the reaction HCOOH* → HCO* + OH* on Ru(0001) precovered with 1.9 (MeCp) per nm², 1.59 nm² cell by rev-vdW-DF2 (remark: this method missed its lab check on clean surfaces' barriers; the clean surface's cell may differ in width) -> transition-state destabilization relative to the clean surface, both energies referenced to the gas (positive = less stable) 0.07 eV